Calculated properties

Task: estimate the PBEsol result for Mn$_\text{Fe}$ in Zr$_{2}$FePtSb$_{2}$ [I$\bar{4}$2d, no. 122] (1 of 4 replaced).
Answer: substitution energy 0.93 eV

Q: What does PET-OMat-S (machine-learned potential) give for a vanadium atom occupying a Zr lattice site (site 2 of 2) in Zr$_{3}$Ni$_{4}$Bi$_{2}$Sb$_{2}$ [Fmm2, no. 42] (1 of 9 replaced)?
A: The substitution energy is 2.03 eV.